Computed values

- alpha-gallium mononitride, Pt substitutional on Ga (Pt(Ga)), charge +2, spin 1/2, about Cs symmetry, nucleus: Ga with 4 N at 1.93 to 2.02 Å, 3.27 Å from the atom with the most spin, mean of 2 alike: HSE06 (remark: the isotropic part lacks core polarization) gallium-69 hyperfine parameter along the principal axis of weakest coupling 8.05 MHz, middle principal value of A(⁶⁹Ga) by magnitude 8.69 MHz, largest-magnitude principal value of the ⁶⁹Ga hyperfine tensor 16.0 MHz